First-principles data

1. amorphous InGaZnO4 of low density (4.75 g/cm³), O atom (bonded to 1 In, 1 Ga and 1 Zn at 1.81 to 2.13 Å), defect-free, quenched sample 1: LAK on r2SCAN geometries (remark: such values missed their lab check; a learned potential made the glass) quadrupole coupling C_Q of ¹⁷O 5.19 MHz